- interstitial H near the interface of SiO2 on Si(001), 1.2 Å into the Si from interface 1, bonded to 2 Si at charge +1, bonded to 1 Si at charge -1: r2SCAN (remark: one site in one model; the same calculation in HSE06 missed its lab check) thermodynamic charge-state transition energy (+1/-1) from the top of the silicon valence band 0.46 eV